| formula | space group | system | method | remark | isotropic ¹⁴N hfcc [MHz] | nitrogen-14 anisotropic hyperfine parameter (A∥ − a)/2 [MHz] | ¹⁴N nuclear quadrupole coupling constant [MHz] | Voronoi atomic spin population ρ [electrons] |
|---|---|---|---|---|---|---|---|---|
| wurtzite GaN | P63mc | interstitial Fe, charge +2, spin 2, about Cs symmetry, nucleus: N with 1 Fe at 1.93 Å and 4 Ga at 1.99 to 2.20 Å, 1.93 Å from the atom with the most spin | PBEsol on HSE06 geometries | - | 4.01 | 0.26 | -0.23 | 0.234 |
| beta-trisilicon tetranitride | - | O_N–v_N center, charge +1, spin 1/2, on the N site with 3 Si at a mean 1.73 Å and the N site with 3 Si at a mean 1.74 Å, about Cs symmetry, nucleus: N with 3 Si at 1.72 to 1.74 Å, 3.52 Å from the atom with the most spin, mean of 2 alike | PBEsol on HSE06 geometries | this charge is never the stable one | 8.61 | 1.95 | -2.15 | 0.039 |